{"compound": "aluminium diboride (AlB2)", "space_group": "P6/mmm", "system": "Sn substituting for Al, sublattice concentration 1/8", "method": "SevenNet-0 (machine-learned potential)", "remark": "doubtful: it relaxed to a cell whose proportions differ from the given one's by over 8%", "energy of substitution [eV]": 2.76}
{"compound": "Bi2AsSe", "space_group": "R-3m", "system": "(11-20) surface, 10.2 Å film", "method": "r²SCAN", "remark": "doubtful", "work function φ [eV]": 4.20}
{"compound": "FeCo2Ni4", "space_group": "R3m", "method": "GGA-PBEsol", "remark": "without LO-TO splitting", "maximum zone-center phonon frequency (no LO-TO splitting) [1/cm]": 305}
{"compound": "RhPdO2 delafossite(10-10) surface", "system": "4.4-Å-thick slab", "method": "HISS", "work function φ [eV]": 6.50}
{"compound": "Sc4Ni8Pt8Zn3Au", "space_group": "Fmm2", "method": "PET-OMat-S (machine-learned potential)", "formation enthalpy [eV/atom]": -0.60}
{"compound": "In2Al4P3Sb3", "space_group": "P3m1", "system": "Si substituting for Al (site 2 of 4), 6.25% Si", "method": "r²SCAN", "calculated gap between the highest occupied and lowest unoccupied levels [eV]": 0.000}
{"compound": "SrIn8(100) surface", "space_group": "I4/mmm", "system": "9.8-Å-thick slab", "method": "r2SCAN+D4", "remark": "doubtful: it includes the strain energy of another functional's geometry", "E_surf [J/m^2]": 0.40}
{"compound": "In8Sn3", "space_group": "C2/m", "method": "GGA-PBEsol", "formation enthalpy [eV/atom]": 0.00}
{"compound": "W2RuB2", "space_group": "P4/mbm", "method": "r²SCAN", "a-axis length [Å]": 5.568, "lattice constant c [Å]": 3.611}
{"compound": "H6Cd2SeSBr6", "space_group": "P1", "method": "r2SCAN+D3(BJ)", "remark": "doubtful", "hole eff. mass (directional harmonic avg.) [mₑ]": 1.105}
{"compound": "La2Ag3CuAl4", "space_group": "C222", "system": "Ba substituting for La, sublattice concentration 1/6", "method": "GGA-PBEsol", "D(E) averaged from about 0.4 eV below to about 0.4 eV above EF [states/eV per atom]": 0.620}
{"compound": "Rh4Ni", "space_group": "Immm", "method": "WC", "D(E) averaged from about 0.2 eV below to about 0.2 eV above EF [states/eV per atom]": 1.502}
{"compound": "SrMgGe(001) surface", "space_group": "Pnma", "system": "8.5-Å-thick slab", "method": "HSE", "nearest-neighbor distance averaged over all atoms [Å]": 2.860, "film thickness t from the outermost nuclear positions [Å]": 7.562, "shortest nearest-neighbor distance [Å]": 2.698}
{"compound": "Pd3Au2In2Sn", "space_group": "R3m", "method": "GAM", "remark": "doubtful: it includes the strain energy of another functional's geometry", "formation enthalpy [eV/atom]": -0.18}
{"compound": "Pd2BiTe3", "space_group": "P-3m1", "system": "I substituting for Te, sublattice concentration 1/18", "method": "TM", "remark": "doubtful: it includes the strain energy of another functional's geometry", "energy of substitution [eV]": 0.28}
{"compound": "Sc2Bi3SbTe9", "space_group": "P1", "system": "neutral vacant Te site (site 4 of 9), 30-site supercell, all Δμ = 0 relative to the elemental phases", "method": "r2SCAN+D3(BJ)", "formation enthalpy [eV]": 1.72}